compound, symmetry, case, theory, remark, result
PuRuB2, "Pnma, orthorhombic", "(100) surface, terminated by Ru over 2 B", DFT-r2SCAN, -, work function Φ 3.84 eV
Rb2WO4, C2/m, "(100) surface, ending in Rb over O", DFT-r2SCAN, -, average surface stress (fxx + fyy)/2 (positive in tension) 0.1 N/m
Ca3IrO6, "P2_1/c, monoclinic", "(10-1) surface, terminated by O over O", DFT-r2SCAN, -, γ_surf 1.30 J m-2
Na3BeAlSi2O8, "P2_12_12, orthorhombic", "(011) surface, terminated by 2 O over Be, from the bulk band edges", DFT-HSE06, -, ionisation energy 7.76 eV
MgTaN2, "I4_1/amd, tetragonal", "(001) surface, terminated by MgTaN2 over MgTaN2", DFT-r2SCAN, -, average surface stress (fxx + fyy)/2 (positive in tension) 3.4 N/m
monoclinic Ga2O3, -, defect pair of the Li interstitial and N at the O position (Li_{i}–N_{O}), DFT-HSE06, -, M_tot (q = +2) 0 Bohr magnetons; M_tot (q = +1) 1 Bohr magnetons; M_tot (q = 0) 0 Bohr magnetons
beta-Si3N4, P63/m, Zn on Si's site, DFT-HSE06, further charges may be stable, 300 K emission peak width (FWHM) for capture of a CBM electron by the -1 charge state 0.68 eV
SrSbS2F, "P-1, triclinic", H interstitial (H_{i}), r2SCAN+rVV10 with HSE06 band edges, further charges may be stable, (+/-) transition level above the valence band 1.84 eV; (+/-) transition level below the conduction band 0.21 eV
MgCdZn2Te4, "I-42m, tetragonal", "Zn vacancy (VZn), optimal growth conditions for forming the defect", r2SCAN+rVV10 with HSE06 band edges, further charges may be stable, charge-state +3 formation energy (EF at the VB maximum) 2.09 eV; charge-state +2 formation energy (EF at the VB maximum) 1.89 eV; charge-state 0 formation energy (EF at the VB maximum) 1.98 eV; charge-state -1 formation energy (EF at the VB maximum) 2.25 eV; charge-state -2 formation energy (EF at the VB maximum) 3.11 eV
TaI2Cl2, "Immm, orthorhombic", "Se at the Cl position (SeCl), reservoirs: phases into which the host would decompose", r2SCAN+rVV10 with HSE06 band edges, -, charge-state +1 formation energy (EF at the VB maximum) 0.92 eV; charge-state 0 formation energy (EF at the VB maximum) 1.46 eV; charge-state -1 formation energy (EF at the VB maximum) 2.60 eV
fluorite ThO2, -, "(111) surface, terminated by O over Th, from the bulk band edges", DFT-r2SCAN, -, CBM depth below vacuum 1.39 eV
C7H4CoO2S, C2/c, -, r2SCAN+rVV10, -, exfoliation energy 9.8 meV/Å²; E_exf per atom 8 meV atom⁻¹; monolayer IP 4.00 eV; electron affinity (EA) of a single layer 2.67 eV
topaz (Al2SiO4F2), -, "(110) surface, terminated by a half-occupied layer of O over Al, O, O, SiF2, AlO, AlO, SiF2, O, O, Al, 2 O and Al", DFT-r2SCAN, -, γ_surf 1.31 J m-2
chalcopyrite ZnSiP2, I-42d, "interstitial P, in the growth that favours it most", r2SCAN with HSE06 band edges, -, formation energy ΔEf with the Fermi level at the center of the bandgap 3.51 eV
In2O3, -, "interstitial Ta (Ta_{i}) diffusion, bixbyite, +5 charge state", DFT-r2SCAN, "In r2SCAN a form with the displaced host atom further from the guest, or the host further rearranged, lies up to 1.2 eV below the lowest compact form; this method missed its lab check", ΔEm for three-dimensional migration 1.67 eV
K2NiF4-type Ca2GeO4, -, interstitial O (O_{i}), r2SCAN with HSE06 band edges, further charges may be stable, (+/0) donor level above the valence band 0.81 eV; (+/0) donor level below the conduction band 4.27 eV; (0/2-) transition level above the valence band 2.74 eV; (0/2-) transition level below the conduction band 2.34 eV